First-principles data

Crystal & Symmetry & System & Theory & Remark & Result \\
\hline
TiSi2 & C2/c & Nb substituting for Ti, 1 in 10 & PBEsol & - & density of states within about 0.4 eV of the Fermi level 0.309 states/eV per atom \\
CsRbCdHgSb2 & P3m1 & neutral H interstitial, 24-atom cell & r2SCAN & - & largest shift of a host atom 0.181 Å \\
cubic HfFeIrGa intermetallic & F-43m, No. 216 & - & r2SCAN+SOC & doubtful: the gap is so narrow that the bands may be crossed or inverted & theoretical smallest direct gap 0.132 eV \\
tetragonal ScNiCu intermetallic & I4mm, No. 107 & (1 1 0) surface, 6.8 Å thick layer & PBEsol+DMFT & - & largest lasting moment of a d shell in the paramagnet 0.080 μB; largest instantaneous moment of a d shell 0.994 μB; mass enhancement of the quasiparticles 1.112 \\
Ga3NP2 & I-4m2 & (100) surface, 3.6 Å film & HSEsol & - & theoretical smallest direct gap 1.949 eV \\
rhombohedral LaPt4CuGa2 intermetallic & R-3m, No. 166 & (11-20) surface, 4.2 Å thick layer & PBEsol & doubtful & density of states within about 0.2 eV of the Fermi level 0.488 states/eV per atom \\
trigonal FeCo8Ni3 intermetallic & P-31m, No. 162 & (10-10) surface, 7.4 Å thick layer & r2SCAN & - & surface energy 2.6 J/m2 \\
rhombohedral barium tantalum ruthenium oxide (Ba4TaRu3O12) & R-3m, No. 166 & neutral vacant Ba site (site 1 of 2), 40-atom supercell, referenced to the pure elements & r2SCAN+D3(BJ) & doubtful: it includes the strain energy of another functional's geometry & formation energy 6.9 eV \\
tetragonal iridium silicide (Ir3Si) & I4/mcm, No. 140 & - & vdW-DF3-opt1 & - & density of states within about 0.4 eV of the Fermi level 0.615 states/eV per atom \\
monoclinic yttrium copper silicide (Y3Cu4Si2) & C2/m, No. 12 & - & r2SCAN & - & volume 18 Å³/atom \\
monoclinic lanthanum platinum germanide (La2Pt2Ge3) & P2_1/m, No. 11 & - & r2SCAN+SOC & - & density of states within about 0.4 eV of the Fermi level 0.388 states/eV per atom \\
tetragonal La6ZnIn intermetallic & I4/mmm, No. 139 & (1 0 0) surface, 7.9 Å thick layer & r2SCAN & - & work function 2.9 eV \\